{"formula": "Fe2Ni", "sg": "#139", "case": "(103) surface", "xc": "DFT-r2SCAN", "E_surf [J m-2]": 2.13}
{"formula": "Zn2GeSiAs4", "sg": "#121", "case": "(114) surface", "xc": "r2SCAN+rVV10", "E_surf [J m-2]": 0.94}
{"formula": "Ag2Cd2GaAsTe6", "sg": "#8", "case": "(001) surface", "xc": "DFT-r2SCAN", "remark": "may be polar", "E_surf [J m-2]": 0.26}
{"formula": "Sb8Se9S3", "sg": "#2", "case": "(001) surface", "xc": "r2SCAN+rVV10", "E_surf [J m-2]": 0.21}
{"formula": "Ni3Si2", "sg": "P21/m", "case": "(112) surface, no spin", "xc": "DFT-r2SCAN", "E_surf [J m-2]": 1.88}
{"formula": "MnCr2O6", "sg": "#136", "case": "(101) surface", "xc": "DFT-r2SCAN", "E_surf [J m-2]": 1.06}
{"formula": "CuCo3O6", "sg": "#12", "case": "(011) surface", "xc": "DFT-r2SCAN", "E_surf [J m-2]": 0.72}
{"formula": "BaSrHgSn", "sg": "Amm2", "case": "(013) surface", "xc": "DFT-r2SCAN", "remark": "perhaps lowered by a distortion", "E_surf [J m-2]": 0.51}
{"formula": "LiZn2Ge", "sg": "#225", "case": "(111) surface", "xc": "DFT-r2SCAN", "E_surf [J m-2]": 0.48}
{"formula": "ZnBiSb", "sg": "P41212", "case": "(001) surface", "xc": "DFT-r2SCAN", "E_surf [J m-2]": 0.23}
{"formula": "Ag2ZnI4", "sg": "I-4", "case": "(112) surface", "xc": "DFT-r2SCAN", "E_surf [J m-2]": 0.17}
{"formula": "Sr2PbNbO6", "sg": "#14", "case": "(011) surface", "xc": "DFT-r2SCAN", "remark": "perhaps lowered by a distortion", "E_surf [J m-2]": 0.50}
{"formula": "Be2SnSiP4", "sg": "#82", "case": "(123) surface", "xc": "DFT-r2SCAN", "remark": "may be polar", "E_surf [J m-2]": 1.18}
{"formula": "Cu2VTe2", "sg": "#122", "case": "(001) surface", "xc": "r2SCAN+rVV10", "E_surf [J m-2]": 0.57}
{"formula": "HfTi2Mo", "sg": "#216", "case": "(210) surface", "xc": "DFT-PBEsol", "E_surf [J m-2]": 2.04}
{"formula": "MgSi10C10", "sg": "P3m1", "case": "(10-12) surface", "xc": "DFT-r2SCAN", "remark": "may be polar", "E_surf [J m-2]": 3.35}